First-principles data

We ran MS1 on Ni<sub>3</sub>InC [R-3m] and found that its density of states within about 0.4 eV of the Fermi energy is 0.468 states/eV per atom.
When Li<sub>2</sub>MnZrSe<sub>4</sub> [P2/m] is calculated with TASK (remark: not the ground state), the density of states within about 0.4 eV of the Fermi energy is 0.029 states/eV per atom, the spin polarization near E<sub>F</sub> is 58.56 % and the highest spin moment of any atom is 4.549 μ_B.
When TaAu<sub>2</sub> [Cmmm] is calculated with DFT-HSE06, the density of states within about 0.4 eV of the Fermi energy is 0.250 states/eV per atom.
When a neutral missing Mg atom (site 1 of 2) in Mg<sub>4</sub>Pt<sub>5</sub>Cu [P4/mmm] (40 atoms per supercell) is calculated with SOGGA (remark: doubtful), the density of states within about 0.4 eV of the Fermi energy is 0.306 states/eV per atom.
We ran DFT-HSE06 on CoAgAl<sub>3</sub> [P3m1] and found that its density of states within about 0.4 eV of the Fermi energy is 0.214 states/eV per atom.
We ran DFT-PBEsol on a Nb-for-Ti substitution in Ti<sub>3</sub>Se<sub>4</sub> [P6<sub>3</sub>/m] (1 out of 12) (remark: doubtful: the average over energy may be far from the value at the Fermi level itself, and can even change the other way) and found that its density of states within about 0.4 eV of the Fermi energy is 0.556 states/eV per atom.
We ran DFT-r2SCAN on a neutral missing Ge atom in Sr<sub>4</sub>Zn<sub>3</sub>Ge [Pmm2] (32 atoms per supercell) and found that its density of states within about 0.4 eV of the Fermi energy is 0.714 states/eV per atom.
We ran DFT-r2SCAN on a Ru-for-Al substitution in Fe<sub>3</sub>Al [Fm-3m] (1 out of 8) and found that its density of states within about 0.4 eV of the Fermi energy is 0.698 states/eV per atom, its spin polarization near E<sub>F</sub> is -49.15 %, its net spin magnetization integrated over the cell is 62.37 μ_B and its highest spin moment of any atom is 2.730 μ_B.
When Nb<sub>8</sub>Fe<sub>2</sub>PdSb<sub>4</sub> [C2] is calculated with DFT-PBEsol, the density of states within about 0.4 eV of the Fermi energy is 0.804 states/eV per atom.
When MgNiP [P4/nmm] is calculated with SG4, the density of states within about 0.4 eV of the Fermi energy is 0.525 states/eV per atom.
When Mo<sub>2</sub>CrPdN [P4/mmm] is calculated with DFT-r2SCAN (remark: doubtful), the density of states within about 0.4 eV of the Fermi energy is 0.816 states/eV per atom, the spin polarization near E<sub>F</sub> is 8.27 % and the highest spin moment of any atom is 2.614 μ_B.
When neutral antisite Ta on the W sublattice (14-fold site) in Ta<sub>2</sub>W<sub>3</sub>Mo<sub>2</sub> [C2/m] (28 atoms per supercell) is calculated with DFT-PBEsol, the density of states within about 0.4 eV of the Fermi energy is 0.558 states/eV per atom.
When Sc3RuGa3Ge2 [P31m] is calculated with DFT-HSE06, the density of states within about 0.4 eV of the Fermi energy is 0.193 states/eV per atom.
When WGe<sub>2</sub> [I4/mmm] is calculated with r2SCAN+SOC, the density of states within about 0.4 eV of the Fermi energy is 0.231 states/eV per atom.
We ran DFT-PBEsol on RuCo<sub>2</sub>Cu<sub>2</sub>Al<sub>5</sub> [Amm2] and found that its density of states within about 0.4 eV of the Fermi energy is 0.453 states/eV per atom, its spin polarization near E<sub>F</sub> is -7.38 %, its G<sub>VRH</sub> is 80.84 GPa, its modulus of elasticity (Hill average) is 209.5 GPa, its maximum zone-centre vibrational frequency of the computational cell is 392.2 cm^-1 and its highest spin moment of any atom is 0.429 μ_B.
When neutral antisite Sc on the Co sublattice in Sc<sub>5</sub>Co<sub>2</sub>Te [Fmmm] (32 atoms per supercell) is calculated with vdW-DF2, the density of states within about 0.4 eV of the Fermi energy is 1.106 states/eV per atom.